Simulation summary

orthorhombic Ge2 Ir1 Mn2 Sc3 Sn1 (#38) by BLYP (remark: doubtful: it includes the strain energy of another functional's geometry) → energy of mixing from Sc3Mn2IrGe3 and Sc3Mn2IrSn3 in the Amm2 structure 19.68 meV/atom